formula  symmetry  case  functional  remark  work function Φ [eV]
trigonal Nb3W2Mo(11-20) surface  P3m1, no. 156  4.6 Å slab  DFT-LDA  -  4.67
rhombohedral MgSiTe3  R3m, no. 160  atomically thin sheet, 1-layer  rVV10  doubtful  4.96